Calculated properties

1. Bi₂Th₃O₈I₂ in R3̄m, #166: r2SCAN+rVV10 calculated density 8.84 g cm⁻³, E_compound − E_competing phases 61 meV atom⁻¹, cohesive energy (E_coh) 6.25 eV/atom
2. BaTi₂As₂O in P4/mmm, #123: r2SCAN meta-GGA calculated density 5.48 g cm⁻³, E_compound − E_competing phases -34 meV atom⁻¹, cohesive energy (E_coh) 5.15 eV/atom, DOS at the Fermi level 0.08 per eV per atom
3. Al₂SiO₅ in C2/c, #15: r2SCAN meta-GGA calculated density 3.99 g cm⁻³, E_compound − E_competing phases 85 meV atom⁻¹, cohesive energy (E_coh) 6.38 eV/atom; vs experiment: Al2SiO5 (andalusite, Pnnm): density 3.17 g/cm³ (specific gravity)
4. cesium thallium selenide (CsTlSe₂) in I4/mcm, #140: r2SCAN+rVV10 calculated density 6.16 g cm⁻³, E_compound − E_competing phases 11 meV atom⁻¹, cohesive energy (E_coh) 2.97 eV/atom
5. calcium bismuth telluride (CaBi₂Te₄) in R3̄m, #166: rev-vdW-DF2 calculated density 6.67 g cm⁻³, E_compound − E_competing phases 22 meV atom⁻¹
6. K3AsS4 in I-43m: r2SCAN meta-GGA calculated density 2.36 g cm⁻³
7. Br2O in I41/amd: r2SCAN+D4 calculated density 4.06 g cm⁻³, E_compound − E_competing phases 293 meV atom⁻¹
8. potassium telluride (K₂Te₅) in Cmce, #64: r2SCAN+rVV10 calculated density 4.61 g cm⁻³, E_compound − E_competing phases 30 meV atom⁻¹, cohesive energy (E_coh) 2.64 eV/atom